Computed values

| crystal | symmetry | system | method | result |
|---|---|---|---|---|
| ordered CdTe0.875Se0.125 | F-43m | fluorine at the tellurium position | the study of a defect in HSE06 (with r2SCAN+rVV10's lattice and size correction) | defect acceptor charge transition level (CTL) relative to E_V from the HSE06 hybrid functional 1.37 eV; ionisation energy of the defect's deepest level with respect to the nearer band edge (HSE06) 0.03 eV; F donor level below the conduction band minimum (HSE06) 0.03 eV |
| 2H-CSi | - | indium at the silicon position | the study of a defect in HSE06 (on r2SCAN's structures) | defect acceptor charge transition level (CTL) relative to E_V from the HSE06 hybrid functional 0.46 eV; ionisation energy of the defect's deepest level with respect to the nearer band edge (HSE06) 0.46 eV |